octafluorocyclobutane adsorbed on bare GaN(10-10), adsorbed without dissociation, 1.01/nm² by r²SCAN+rVV10 => min. nonbonded d(F···Ga), F in adsorbate, Ga in surface 2.94 Å, largest Δr(C–F) upon adsorption 0.015 Å